Compound & Symmetry & System & Functional & Result & expt. \\
\hline
Sn & Pm$\bar{3}$m, cubic & - & r²SCAN+rVV10 & mass density 7.02 g/cc; crystal binding energy relative to isolated atoms 3.37 eV/atom; N(E$_F$) 0.534 per eV per atom & Sn (I41/amd): cohesive energy = 3.12 eV per atom (sublimation energy); Sn (white tin, I41/amd): density = 7.3 g/cm³ (293 K) \\
LiMg2AlV4O8 & I4/mmm & neutral V vacancy & r²SCAN+U & change in total supercell magnetisation on introducing a vacancy 2.18 Bohr magnetons & - \\
Na$_3$Sr$_2$NbO$_6$ & Fddd, orthorhombic & neutral missing Nb atom, Nb-rich & r2SCAN & E$_{form}$ 15.55 eV & - \\
Ca$_8$Mg$_7$Ge$_9$O$_{32}$ & P1, triclinic & - & r2SCAN & mean atomic volume 13.0 Å3/atom & - \\
Ba$_2$PdC$_4$ & I4/mmm, tetragonal & - & r2SCAN & formation energy from the elements -0.18 eV/atom & - \\
ZnBe$_3$Te$_4$ & P$\bar{4}$3m, cubic & - & r²SCAN+rVV10 & bulk modulus K 59 GPa & - \\
TeSe2 & P-3m1 & - & r²SCAN+rVV10 & mass density 5.76 g/cc; E$_{compound}$ − E$_{competing}$ phases 12 meV per atom; crystal binding energy relative to isolated atoms 2.64 eV/atom & - \\
ordered Cs$_{0.25}$K$_{0.25}$Na$_{0.5}$Li$_3$SiO$_4$ & I4/m, tetragonal & - & r2SCAN & mass density 2.89 g/cc; E$_{compound}$ − E$_{competing}$ phases -9 meV per atom; crystal binding energy relative to isolated atoms 4.92 eV/atom & - \\
ThPt$_3$ & R$\bar{3}$m, rhombohedral & - & r2SCAN & mean atomic volume 19.1 Å3/atom & - \\
Y$_3$Ge$_5$ & Fdd2, orthorhombic & (021) surface & r2SCAN & specific surface energy 0.93 J/m2 & - \\
Na2Sn2W3O12 & I213 & - & r2SCAN & magnetization M 0.00 μ_B/atom & - \\
LaYO$_2$(CN$_2$) & P2/m, monoclinic & - & r²SCAN+rVV10 & mass density 4.73 g/cc; E$_{compound}$ − E$_{competing}$ phases 16 meV per atom; crystal binding energy relative to isolated atoms 6.89 eV/atom & - \\